{"compound": "chlorinated monoclinic HfO2(-111) surface with 2.3 terminal and 6.9 bridging Cl atoms per nm²", "system": "reaction Ru(dmbd)(CO)3 → Ru(dmbd)(CO)2* + CO (Ru(dmbd)(CO)3 = tricarbonyl(2,3-dimethylbutadiene)ruthenium), 1.31 nm² supercell", "method": "HSE06-D3(BJ)//r2SCAN+rVV10", "remark": "not checked against measurements; includes the strain of a crowded layer", "reaction energy to the adsorbed products, relative to the separated reactants [eV]": 0.60, "reaction energy from the separated reactants to the separated products [eV]": 0.81, "gaseous product desorption energy [eV]": 0.22}
{"compound": "chlorine-functionalized SiO2(101) in the α-cristobalite phase with 4.9 Cl per nm²", "system": "reaction Cl* + Hf(NEtMe)4 → NEtMe* + HfCl(NEtMe)3 (Hf(NEtMe)4 = tetrakis(ethylmethylamido)hafnium), 1.63 nm² supercell", "method": "optB88-vdW//r2SCAN+rVV10", "remark": "not checked against measurements; the gaseous product is hardly bound there", "reaction energy to the adsorbed products, relative to the separated reactants [eV]": -0.63}
{"compound": "clean TiN (100) facet", "system": "reaction TiBr4 → TiBr3* + Br*, 1.16 nm² supercell", "method": "r2SCAN+rVV10", "remark": "not checked against measurements", "reaction energy to the adsorbed products, relative to the separated reactants [eV]": -3.52}
{"compound": "bare W(110) surface", "system": "reaction [C4H9S]* + MoO2Cl2 → Cl* + [C4H9S]MoO2Cl* at a full inhibitor layer of butanethiol (bound by BuSH → C4H9S* + ½ H2; 6.1 per nm²), 1.48 nm² supercell", "method": "rev-vdW-DF2//r2SCAN+rVV10", "remark": "not checked against measurements", "reaction energy to the adsorbed products, relative to the separated reactants [eV]": -0.67, "reaction energy from the separated reactants to the separated products [eV]": 2.30}